Computed values

We ran DFT-PBEsol on the ordered W0.5Mo0.5Si2(100) surface [#12] (7.9 Å thick film) (remark: doubtful: it includes the strain energy of another functional's geometry) and found that its surface energy is 2.65 J/m².

We ran DFT-r2SCAN on neutral antisite silicon on the platinum sublattice in orthorhombic PtSi [#62] (supercell size: 32 atoms, chemical potential limit: Pt-rich) and found that its formation energy is 4.80 eV.

We ran DFT-PBEsol on the marcasite-type RuP2(010) surface [#58] (11.7 Å thick film) and found that its mean distance to the nearest neighbour is 2.240 Å, its distance between the film's outermost nuclei is 10.36 Å and its shortest distance between two atoms is 2.198 Å.

When neutral antisite titanium on the silicon sublattice in Ti5Si3 [#193] (supercell size: 32 atoms, chemical potential limit: Si-rich) is calculated with DFT-PBEsol, the formation energy is 4.65 eV.

We ran PET-OMat-S (machine-learned potential) on ordered AlP0.4As0.6 [#119] and found that its formation energy is -0.53 eV per atom.

We ran DFT-r2SCAN on tungsten-site molybdenum in D019 WIr3 (substituted fraction x = 1/6) and found that its density of states within about 0.4 eV of the Fermi level is 0.555 states/eV per atom.

We ran DFT-PBE on the (0001) surface of NaMo3Se3 [P63/m] (11.3 Å film) and found that its surface energy is 0.88 J/m².

When Cu2ZnSnS4 [#82] is calculated with LAK (remark: doubtful), the calculated widest gap near the Fermi level is 0.739 eV.

We ran DFT-PBE on the NaC(110) surface [#142] (11.8 Å thick film) (remark: doubtful: it includes the strain energy of another functional's geometry) and found that its surface energy is 0.43 J/m².

When the InAl2P3(11-20) surface [#156] (4.0 Å thick film) is calculated with DFT-PBE, the surface energy is 0.59 J/m².

Measurements on TiSi2 (Fddd) find a work function of 4.1 eV. We ran DFT-PBE on the C49 TiSi2(001) surface [#63] (8.9 Å thick film) and found that its work function is 4.50 eV.

When a sheet of TaSSe [P63mc] (1 layer) is calculated with DFT (LDA), the density of states within about 0.2 eV of the Fermi level is 0.806 states/eV per atom.